{"formula": "PtAl2", "sg": "Fm-3m", "case": "vacancy-assisted beryllium migration, substitutional on the Al site, paired with an Al vacancy, chemical potentials limited by the elemental phases or spontaneous vacancy formation, competing compounds neglected", "xc": "optB86b-vdW on r2SCAN geometries", "remark": "the same calculation in r2SCAN missed its lab check; diffusion in real samples may be far faster", "activation energy of diffusion with equilibrium vacancies (Pt-rich) [eV]": 1.94, "activation energy of diffusion with equilibrium vacancies (Al-rich) [eV]": 3.26}
{"formula": "RuSi", "sg": "Pm-3m", "case": "vacancy-assisted hafnium migration, substitutional on the Si site, paired with a Si vacancy, chemical potentials limited by the elemental phases or spontaneous vacancy formation, competing compounds neglected", "xc": "RPBE on r2SCAN geometries", "remark": "the same calculation in r2SCAN missed its lab check; diffusion in real samples may be far faster", "activation energy of diffusion with equilibrium vacancies (Ru-rich) [eV]": 3.38, "activation energy of diffusion with equilibrium vacancies (Si-rich) [eV]": 3.85}
{"formula": "Ru", "sg": "P63/mmc", "case": "Ca migration by the vacancy mechanism, on Ru's site, paired with a vacancy of Ru", "xc": "DFT (r2SCAN)", "remark": "this method missed its lab check on differences between solutes", "activation energy of diffusion with equilibrium vacancies [eV]": 4.28, "activation energy of diffusion at a fixed vacancy concentration [eV]": 1.46}
{"formula": "Al3Sc", "sg": "Pm-3m", "case": "vacancy-assisted beryllium migration, substitutional on the Al site, paired with an Al vacancy, chemical potentials limited by the elemental phases or spontaneous vacancy formation, competing compounds neglected", "xc": "optB86b-vdW on r2SCAN geometries", "remark": "the same calculation in r2SCAN missed its lab check; diffusion in real samples may be far faster", "activation energy of diffusion with equilibrium vacancies (Al-rich) [eV]": 2.51, "activation energy of diffusion with equilibrium vacancies (Sc-rich) [eV]": 1.87}
{"formula": "TaSi2", "sg": "P6222", "case": "Pd migration by the vacancy mechanism, on Ta's site, paired with a vacancy of Ta, rich limits set by the pure elements or spontaneous vacancies, ignoring other compounds", "xc": "PBEsol on r2SCAN geometries", "remark": "the same calculation in r2SCAN missed its lab check; an upper bound; diffusion in real samples may be far faster", "activation energy of diffusion with equilibrium vacancies (Ta-rich) [eV]": 8.56, "activation energy of diffusion with equilibrium vacancies (Si-rich) [eV]": 6.81}
{"formula": "NbC", "sg": "Fm-3m", "case": "vacancy-assisted gold migration, substitutional on the C site, paired with a C vacancy, chemical potentials limited by the elemental phases or spontaneous vacancy formation, competing compounds neglected", "xc": "optB86b-vdW on r2SCAN geometries", "remark": "the same calculation in r2SCAN missed its lab check; diffusion in real samples may be far faster", "activation energy of diffusion with equilibrium vacancies (Nb-rich) [eV]": 3.32, "activation energy of diffusion with equilibrium vacancies (C-rich) [eV]": 3.45}
{"formula": "MoC", "sg": "P-6m2", "case": "vacancy-assisted cadmium migration, substitutional on the Mo site, paired with a Mo vacancy, chemical potentials limited by the elemental phases or spontaneous vacancy formation, competing compounds neglected", "xc": "DFT (r2SCAN)", "remark": "this method missed its lab check; diffusion in real samples may be far faster", "activation energy of diffusion with equilibrium vacancies (Mo-rich) [eV]": 8.74, "activation energy of diffusion with equilibrium vacancies (C-rich) [eV]": 8.31}
{"formula": "HfC", "sg": "Fm-3m", "case": "vacancy-assisted palladium migration, substitutional on the Hf site, paired with a Hf vacancy, chemical potentials limited by the elemental phases or spontaneous vacancy formation, competing compounds neglected", "xc": "optB86b-vdW on r2SCAN geometries", "remark": "the same calculation in r2SCAN missed its lab check; a lower path may be missing; diffusion in real samples may be far faster", "activation energy of diffusion with equilibrium vacancies (Hf-rich) [eV]": 11.74, "activation energy of diffusion with equilibrium vacancies (C-rich) [eV]": 10.32}
{"formula": "TaN", "sg": "P-62m", "case": "vacancy-assisted copper migration, substitutional on the Ta site, paired with a Ta vacancy, chemical potentials limited by the elemental phases or spontaneous vacancy formation, competing compounds neglected", "xc": "PBEsol on r2SCAN geometries", "remark": "the same calculation in r2SCAN missed its lab check; may not be converged with the cell's size; diffusion in real samples may be far faster", "activation energy of diffusion with equilibrium vacancies (Ta-rich) [eV]": 6.94, "activation energy of diffusion with equilibrium vacancies (N-rich) [eV]": 4.25}
{"formula": "MoP", "sg": "P-6m2", "case": "vacancy-assisted platinum migration, substitutional on the Mo site, paired with a Mo vacancy, chemical potentials limited by the elemental phases or spontaneous vacancy formation, competing compounds neglected", "xc": "PBEsol on r2SCAN geometries", "remark": "the same calculation in r2SCAN missed its lab check; a structure wasn't relaxed in its final electronic state; a saddle isn't fully relaxed; an upper bound; diffusion in real samples may be far faster", "activation energy of diffusion with equilibrium vacancies (Mo-rich) [eV]": 6.08, "activation energy of diffusion with equilibrium vacancies (P-rich) [eV]": 4.55}
{"formula": "NbAl3", "sg": "I4/mmm", "case": "vacancy-assisted silver migration, substitutional on the Al site, paired with an Al vacancy, chemical potentials limited by the elemental phases or spontaneous vacancy formation, competing compounds neglected", "xc": "DFT (r2SCAN)", "remark": "this method missed its lab check; diffusion in real samples may be far faster", "activation energy of diffusion with equilibrium vacancies (Nb-rich) [eV]": 3.45, "activation energy of diffusion with equilibrium vacancies (Al-rich) [eV]": 4.10}
{"formula": "AuAl2", "sg": "Fm-3m", "case": "vacancy-assisted tantalum migration, substitutional on the Al site, paired with an Al vacancy, chemical potentials limited by the elemental phases or spontaneous vacancy formation, competing compounds neglected", "xc": "DFT (r2SCAN)", "remark": "this method missed its lab check; diffusion in real samples may be far faster", "activation energy of diffusion with equilibrium vacancies (Au-rich) [eV]": 2.43, "activation energy of diffusion with equilibrium vacancies (Al-rich) [eV]": 3.16}